r2SCAN+rVV10 predicts that a surface O atom (bonded to 2 Al, and to Si of the adsorbate; 0.2 Å above the adsorbate-free surface's top heavy atom) beside reacted Si2H6 (split into H5Si2 (on O) and H (on Al)) on bare α-Al2O3(0001) (coverage 0.73 per nm²) (remark: other products may be lower) has a shortest O-Al bond distance of 1.89 Å, a distance from O to its farthest bonded Al neighbor of 1.95 Å and a r(O_surf–Si_ads) of 1.68 Å.